Computed values

According to r2SCAN+rVV10, a surface O atom (bonded to H and Si, and to Al of the adsorbate; donating an H bond to O; level with the adsorbate-free surface's top heavy atom) beside the adsorbed product of the step O-AlMe(OiPr)* + O3 → O-Al(OiPr)(CH2-OOOH)* (earlier: AlMe2(OiPr) monomer binds at O-H and loses Me as CH4) on SiO2(101) (α-cristobalite, single SiOH: 4.9 nm⁻²) (surface coverage 0.61 nm⁻²) (remark: the product may have lower forms) has a bond length O-H of 1.03 Å, a bond length O-Si of 1.67 Å, a bond length O-Al (to the adsorbate) of 1.89 Å and a hydrogen-bond length from H to its acceptor (donated to O) of 1.51 Å.